Simulation summary

Formula  Symmetry  Case  Functional  Result
triclinic Cu2Ga2O5  P-1  -  r²SCAN  computed lowest direct bandgap 0.76 eV
rhombohedral ScNb(BO3)2  R-3  -  r²SCAN  K0 182 GPa
TiNbNi2  P3m1  -  r²SCAN  computed E_gap 0.0 eV
CoCu  P-6m2  -  r²SCAN  maximum magnetic moment on an individual atom 1.93 μ_B; saturation magnetisation μ_0M_s 0.92 T; absolute spin polarisation at the Fermi level 42 %; energy change from FM to the most stable non-FM ordering 50 meV per magnetic atom
cubic Cu3MnO4  P-43m  -  r²SCAN+U  maximum magnetic moment on an individual atom 3.12 μ_B; saturation magnetisation μ_0M_s 0.25 T; absolute spin polarisation at the Fermi level 100 %; energy change from FM to the most stable non-FM ordering 158 meV per magnetic atom
monoclinic CaMn3Ge  C2  -  r²SCAN  cell volume per atom 19 Å³ per atom
rhombohedral K2CaY2Te5  R3m  -  r²SCAN+rVV10  net magnetization 0.0 μB per atom
monoclinic Cu3ScO3  P2/c  spin-restricted  r²SCAN  ρ_calc 5.54 g/cc; atomisation energy per atom 5.10 eV per atom
tetragonal Co7NiPt2  P4/mmm  double counting: fixed, bands: pbesol, kelvin: 600  PBEsol+DMFT at 600 K with a fixed double counting  minimum of the magnetic-ion character at the VBM and at the CBM (DMFT, 0 if gapless or if the gap is set by a wide band) 0.00 %; average long-lived magnetic moment of the Co atoms from DMFT 1.32 μ_B
hexagonal ditungsten trinitride (W2N3)  P-62m  -  r²SCAN  ρ_calc 12.27 g/cc; atomisation energy per atom 6.56 eV per atom; total density of states (TDOS) at EF 0.118 per eV per atom
orthorhombic Co3In  Cmcm  -  r²SCAN  maximum magnetic moment on an individual atom 1.97 μ_B; saturation magnetisation μ_0M_s 0.00 T; absolute spin polarisation at the Fermi level 0.00 %; energy change from FM to the most stable non-FM ordering -19 meV per magnetic atom
cubic RbInGeCl6  F-43m  -  r²SCAN  net magnetization 0.0 μB per atom
cubic Cm2Zr2O7  Fd-3m  -  r²SCAN  maximum altermagnetic spin splitting 0.31 eV; average altermagnetic (AM) splitting of opposite-spin bands 0.067 eV; energy of the lowest non-altermagnetic order relative to the lowest altermagnetic order -0.2 meV per magnetic atom
La2Ni2Se5  Pnma  -  r²SCAN+rVV10  ρ_calc 6.66 g/cc; ΔE vs. competing phases 61 meV atom⁻¹; atomisation energy per atom 4.94 eV per atom; total density of states (TDOS) at EF 0.11 per eV per atom
monoclinic Fr2SrCdAt6  P21/c  -  HSE06  computed E_gap 2.6 eV
Rb2CdOF2  Immm  -  r²SCAN+rVV10  cell volume per atom 20 Å³ per atom